DFT results

Crystal; Space group; System; Method; Result
SiC; P63mc; Cr on Si's site at the threading edge (a-type) dislocation, 4H polytype, Burgers vector 1/3⟨11-20⟩, line along [0001], glide plane (1-100), lowest core structure found, one defect per 10.1 Å of line; r²SCAN; "dNN(Cr) at the dislocation core, q = -1 2.08 Å; net atomic charge of Cr at the dislocation core from Löwdin population analysis, charge state -1 1.14 e; Hirshfeld magnetic moment of Cr at the dislocation core in charge state -1 2.93 μ_B; distance from the dislocation core center to the most stable site, q = -1 1.4 Å; percentage excess in Voronoi volume, in the pristine core, at its preferred site in charge state -1 27.3 %"
elemental silicon; Fd-3m, no. 227; Si-site Cr impurity at the 30-degree Shockley partial dislocation, Burgers vector 1/6⟨112⟩, line along ⟨110⟩, glide plane (111), core structure: glide set, with its core atoms paired along the line, one defect per 15.4 Å of line; r²SCAN; "dNN(Cr), bulk, q = 0 2.41 Å; Löwdin charge of Cr in the bulk, charge state 0 0.72 e; Hirshfeld magnetic moment of Cr in the bulk in charge state 0 2.75 μ_B; relaxation volume Ω_rel in the bulk for charge state 0 3.4 Å³"